- Pt (No. 225), isolated 0.68 nm thick (111) slab, 3 ML thick: RPBE on rescaled PBEsol geometries (remark: this method missed its lab check on elements' work functions) work function 5.64 eV
- pseudomorphic Nb on Al(110), 2 monolayers: r²SCAN+rVV10 work function 3.80 eV, shortest distance from the first layer to substrate Al 2.81 Å, magnitude of the top layer's Hirshfeld spin moment per atom 0.59 μB, top layer's d-band centre relative to the Fermi level 0.70 eV
- non-crystalline RuO<sub>2</sub> skin on Ru(0001) carrying 3.8 OH groups per nm² (native oxide of ruthenium, modelled), full inhibitor layer of bis(dimethylamino)dimethylsilane (bound by SiMe2(NMe2)2 + H* → SiC4H12N* + C2H7N), 1.57 nm² supercell, coverage of 1.9 molecules/nm²: r²SCAN+rVV10 (remark: its electronic state is in doubt; one patch of a glass that a learned potential made) work function 4.48 eV
- an adlayer of atomic Cl on Al/Ni-terminated NiAl(110), 0.94 nm² cell: rev-vdW-DF2 (remark: lies above a mixture of thinner and denser layers in rev-vdW-DF2) work function (3.2 per nm²) 4.98 eV, mean Bader charge per adsorbate (3.2 per nm²) -0.70 e, work function (4.3 per nm²) 5.01 eV, mean Bader charge per adsorbate (4.3 per nm²) -0.72 e, work function (5.3 per nm²) 5.09 eV, mean Bader charge per adsorbate (5.3 per nm²) -0.72 e
- MoSi2 (I4/mmm), free-standing 1.13 nm thick (110) film, 5 atomic layers: RPBE on rescaled r²SCAN geometries (remark: this method missed its lab check on elements' work functions) work function 4.02 eV
- Cu (111), bare, full inhibitor layer of p-toluidine (bound by toluidine → C7H8N* + ½ H2), 1.48 nm² supercell, coverage of 4.0 molecules/nm²: r²SCAN+rVV10 work function 3.36 eV
- Al(111) surface carrying 1.2 adsorbed bromine atoms per nm², with no termination before adsorption, cell area 0.83 nm²: r²SCAN+rVV10 (remark: this method missed its lab check on level shifts) work function 4.81 eV, change in work function from the unmodified surface 0.62 eV
- an adlayer of NO on Mo/N-terminated β-Mo2N(001), 1.08 nm² cell: rev-vdW-DF2 (remark: the surface itself rearranges) work function (13.9 per nm²) 6.42 eV, mean Bader charge per adsorbate (13.9 per nm²) -0.62 e, work function (14.8 per nm²) 6.21 eV, mean Bader charge per adsorbate (14.8 per nm²) -0.60 e, work function (16.7 per nm²) 6.13 eV, mean Bader charge per adsorbate (16.7 per nm²) -0.59 e
- NH adlayer on the Ir(211) surface, A = 1.09 nm²: rev-vdW-DF2 (remark: at best metastable in rev-vdW-DF2) work function (12.8 per nm²) 3.66 eV, mean Bader charge per adsorbate (12.8 per nm²) -0.54 e
- Mo (No. 229), isolated [100] nanowire with a diameter of 1.26 nm, made, periodic cell containing 25 atoms: RPBE on rescaled r²SCAN geometries (remark: this method missed its lab check on elements' work functions) work function 4.02 eV
- NiSi (No. 62), isolated [100] nanowire with a diameter of 0.77 nm, made, 20 atoms per unit cell, composition Ni<sub>10</sub>Si<sub>10</sub>: PBEsol on rescaled r²SCAN geometries (remark: this method missed its lab check on elements' work functions; partly reconstructed from the ideal cut) work function 4.55 eV
- Mo3Si (Pm-3n), free-standing 0.48 nm diameter [100] nanowire, 6 atoms per repeat, as Mo4Si2: DFT-r2SCAN (remark: this method missed its lab check on elements' work functions; counted from a Fermi level inside its gap) work function 4.38 eV